formula	symmetry	system	functional	remark	result	measured
lanthanum hexaboride (LaB6)	Pm-3m	(110) slab, film thickness 8.8 Å	PBEsol	-	electronic density of states near the Fermi level (within about 0.2 eV) 0.303 states/eV per atom	-
2H-metallic silver	-	(0001) slab, film thickness 14.4 Å	PET-OMat-S (machine-learned potential)	-	surface energy σ 0.69 J m-2	Ag (Fm-3m): mean surface energy 1.14 J/m² (crystal-vapour)
WSeTe	P63mc	2D slab, 1-layer slab	HSE06@PBE	doubtful	ionisation energy 5.45 eV	-
BiCaS2F	P4/nmm	-	PBE+D3(BJ)	-	average volume per atom 21.1 Å³ per atom	-
hcp technetium	P63/mmc	(10-10) slab, film thickness 11.8 Å	PBEsol	-	workfunction 4.58 eV	Tc (P63/mmc): work function 4.58 eV (polycrystal)
intermetallic MnCo2	P-3m1	(0001) slab, film thickness 6.0 Å	PBEsol	doubtful	surface energy σ 2.52 J m-2	-
Nb2CO	P-6m2	(11-20) slab, film thickness 9.0 Å	LDA	-	electronic density of states near the Fermi level (within about 0.2 eV) 0.649 states/eV per atom	-
Al2NP	R3m	(11-20) slab, film thickness 5.2 Å	PBE	-	surface energy σ 0.75 J m-2	-
SiGe2N4	P21/m	(010) surface, 7.6 Å film	WC	-	computed Eg 0.88 eV	-
FeNbO4	Cmmm	-	PBE	-	largest on-site spin moment 3.737 μ_B	-
HfTh3Pd12	P-3m1	neutral H interstitial, 32-atom cell, from the pure elements	PET-OMat-S (machine-learned potential)	-	energy of formation 0.48 eV	-
NbWMo2Se8	P-6m2	As substituting for Se (site 4 of 4), 1 in 24	r2SCAN+D3(BJ)	-	lattice parameter a 3.345 Å; unit-cell edge length c 25.71 Å; avg. dopant–NN distance (3 neighbors) 2.530 Å; relative change in volume per atom -0.413 %	-
Zn3Cd3TeS2Se3	P31m	neutral Te_{Se} center, 36-atom supercell	PBE	-	mean outward displacement of first-shell atoms from the defect site 0.128 Å; max. displacement of host atoms 0.158 Å	-
gallium monotelluride (GaTe)	-	2D slab	PBEsol	-	ionisation energy 5.01 eV	-
phenacite-type trigermanium tetranitride	-	-	PBE0@PBE	-	computed largest spacing between adjacent energy levels near the Fermi level 4.174 eV; computed energy gap between occupied and unoccupied states 4.174 eV	-
yttrium scandium nitride (YSc2N3)	P4/mmm	-	LDA	-	heat of formation -2.18 eV per atom	-
ordered Hf0.25Ti0.75S2	Cmmm	-	WC	-	computed Eg 0.00 eV	-
TaW	-	(100) film, about 8 Å thick, with Nb for the outermost Ta	PBEsol	-	workfunction 4.01 eV	-
FeB-type titanium monosilicide	Pnma	-	r²SCAN	doubtful: it includes the strain energy of another functional's geometry	heat of formation -0.80 eV per atom	formation enthalpy -164.6 kJ/mol (298 K)
GeSb2Se2Te2	R3m	neutral Va_{Te} center (6-fold site), 28-atom cell, μi = μi(pure element)	r²SCAN	doubtful: it includes the strain energy of another functional's geometry	energy of formation 1.62 eV	-
ordered In1.5Ga0.5O3	R3	Zn_{In} center (site 1 of 3), 1/12 substitution	PBEsol	-	largest on-site spin moment 0.099 μ_B	-
ordered W0.4Mo0.6S0.6Se1.4	Cm	-	r2SCANh	-	computed direct gap Eg,dir 2.094 eV	-
digallium trisulfide (Ga2S3)	Imm2	(100) slab, film thickness 9.1 Å	HSE06	-	EA 3.60 eV	-
ordered SbCl1.5I1.5	P31m	-	PBE+D3(BJ)	without LO-TO splitting	highest optical phonon frequency at Γ 211 1/cm	-